First-principles data

compound  symmetry  functional  remark  energy of mixing from Ni2AuZn and Ni2InZn in the I4/mmm structure [meV/atom]
Zn4Au3InNi8  #71  r2SCAN meta-GGA  doubtful: the cell and its end members may not have kept one structure  -6.588